DFT results

compound & symmetry & functional & result \\
\hline
trigonal Cl$_{6}$CrTlZn & P312 & r2SCAN+U+rVV10 & conduction-band density-of-states effective mass 7.5 m_e; effective conduction band density of states (300 K) 5.2e+20 cm⁻³; energy difference from the first conduction band to the next with the same spin 0.01 eV; hole effective mass m$_{p}$* 1.4 m_e; hole DOS mass m$_{dh}$ 2.2 m_e; valence band effective density of states N$_{v}$ at room temperature 8e+19 cm⁻³ \\
rhombohedral F$_{6}$NiSi & R$\bar{3}$ & r2SCAN+U & conduction-band density-of-states effective mass 11 m_e; effective conduction band density of states (300 K) 8.6e+20 cm⁻³; energy difference from the first conduction band to the next with the same spin 0.05 eV; energy separation to the opposite-spin conduction band minimum 1.77 eV; hole effective mass m$_{p}$* 6.2 m_e; hole DOS mass m$_{dh}$ 7.7 m_e \\
cubic Cl$_{6}$Cs$_{2}$FeRb & Fm$\bar{3}$m & r2SCAN+U+rVV10 & conduction-band density-of-states effective mass 24 m_e; effective conduction band density of states (300 K) 2.9e+21 cm⁻³; energy difference from the first conduction band to the next with the same spin 0.00 eV; hole effective mass m$_{p}$* 7.1 m_e; hole DOS mass m$_{dh}$ 15 m_e; valence band effective density of states N$_{v}$ at room temperature 1.5e+21 cm⁻³ \\
triclinic Ge$_{2}$S$_{5}$ & P$\bar{1}$ & r2SCAN+rVV10 & conduction-band density-of-states effective mass 1.1 m_e; effective conduction band density of states (300 K) 3e+19 cm⁻³; gap to the next-higher conduction band 0.08 eV; hole effective mass m$_{p}$* 13 m_e; hole DOS mass m$_{dh}$ 8.6 m_e; valence band effective density of states N$_{v}$ at room temperature 6.3e+20 cm⁻³ \\